First-principles data

Compound & Space group & System & Method & Result \\
\hline
SrCa2LiN & P4/mmm & - & DFT-r2SCAN & electronic density of states near the Fermi level (within about 0.2 eV) 0.672 states/eV per atom; orientationally averaged unscreened plasma frequency 3.492 eV; basal-plane Drude plasma energy ħω_p 3.401 eV; ωp ∥ c 3.667 eV; product of resistivity and electron mean free path, averaged over directions 17.81 10⁻¹⁶ Ω m²; in-plane ρ0 × λ (⊥ c) 18.98 10⁻¹⁶ Ω m² \\
MnGaAl2 & I4/mmm & - & LAK & electronic density of states near the Fermi level (within about 0.2 eV) 0.390 states/eV per atom; Fermi velocity averaged over the Fermi surface 6.124 10⁵ m/s; spin polarization ratio near the Fermi energy 1.99 %; highest spin moment of any atom 3.189 μ_B \\
tetragonal Ta-Au compound TaAu₂ & I4/mmm & at the lattice parameters of HfAu₂ & DFT-HSE06 & electronic density of states near the Fermi level (within about 0.2 eV) 0.612 states/eV per atom; Fermi velocity averaged over the Fermi surface 4.456 10⁵ m/s \\
tetragonal Ca₂HgNSb & P4/mmm & - & optB86b-vdW & electronic density of states near the Fermi level (within about 0.2 eV) 0.297 states/eV per atom \\